First-principles data

1. MnNbCo4 (F-43m), 1 + 1 superlattice: DFT (PBEsol) DOS near E$_F$ (about ±0.4 eV) 1.193 states/eV per atom, spin polarization ratio near the Fermi energy -41.23 %, maximum atom-resolved spin moment 3.123 Bohr magnetons
2. AgC$_2$Rb (No. 131): HSE06 hybrid DFT theoretical density 3.182 g/cm³, ⟨d$_{NN}$⟩ 1.971 Å, cell parameter a 5.273 Å, c-axis lattice parameter 8.157 Å, average distance from Ag to its 2 nearest neighbors 2.018 Å